Calculated properties

Q: What does transition-state theory on HSE06-D3(BJ)//r2SCAN+rVV10 give for bis(ethylcyclopentadienyl)ruthenium adsorbed on a full inhibitor layer of acetic acid (bound by AcOH + OH* → C2H3O2* + H2O; 0.7 per nm²) on methylated a-SiO2 representing SiOCH, with surface densities of 2.8 nm⁻² for Si-CH3 and 1.4 nm⁻² for OH (1.45 nm² cell) (remark: not checked against measurements; one patch of a glass that a learned potential made; the slab may have a lower form; with estimated vibrations)?
A: The Arrhenius parameter E_a of molecular desorption at 250 °C is 0.69 eV, the log10 of the first-order rate constant for molecular desorption in s⁻¹ at 150 °C is 10.0, the log10 of the first-order rate constant for molecular desorption in s⁻¹ at 250 °C is 11.6 and the log10 of the first-order rate constant for molecular desorption in s⁻¹ at 350 °C is 12.7.

Q: What does transition-state theory on rev-vdW-DF2//r2SCAN+rVV10 give for Si2Cl6 adsorbed on a full inhibitor layer of (dimethylamino)trimethylsilane (bound by SiMe3(NMe2) → SiC5H14N* + ½ H2; 2.0 per nm²), less one molecule per cell, on bare W(110) (1.48 nm² cell) (remark: not checked against measurements; its electronic state is in doubt; with estimated vibrations)?
A: The Arrhenius parameter E_a of molecular desorption at 400 °C is 0.65 eV, the log10 of the first-order rate constant for molecular desorption in s⁻¹ at 250 °C is 10.6, the log10 of the first-order rate constant for molecular desorption in s⁻¹ at 400 °C is 12.0 and the log10 of the first-order rate constant for molecular desorption in s⁻¹ at 550 °C is 12.9.

Task: estimate the transition-state theory on ωB97M-V//r2SCAN+rVV10 result for tricarbonyl(2,3-dimethylbutadiene)ruthenium adsorbed on hydroxylated monoclinic ZrO2(-111), with 4.5 bridging OH per nm² (1.33 nm² cell) (remark: not checked against measurements).
Answer: Arrhenius parameter E_a of molecular desorption at 250 °C 0.92 eV, log10 of the first-order rate constant for molecular desorption in s⁻¹ at 150 °C 7.0, log10 of the first-order rate constant for molecular desorption in s⁻¹ at 250 °C 9.2, log10 of the first-order rate constant for molecular desorption in s⁻¹ at 350 °C 10.6 and log10 of the first-order rate constant for molecular desorption in s⁻¹ at 450 °C 11.5

Task: estimate the transition-state theory on rev-vdW-DF2//r2SCAN+rVV10 result for tetrakis(dimethylamido)hafnium adsorbed on a full inhibitor layer of 1,3-dimethylimidazol-2-ylidene (bound by IMe + H* → C5H9N2*; 0.8 per nm²) on amorphous HfO2 with 6.7 OH per 100 Å² of surface (1.19 nm² cell) (remark: not checked against measurements; crowded by its periodic images; one patch of a glass that a learned potential made; with estimated vibrations).
Answer: Arrhenius parameter E_a of molecular desorption at 250 °C 1.47 eV, log10 of the first-order rate constant for molecular desorption in s⁻¹ at 150 °C 7.1, log10 of the first-order rate constant for molecular desorption in s⁻¹ at 250 °C 10.5 and log10 of the first-order rate constant for molecular desorption in s⁻¹ at 350 °C 12.8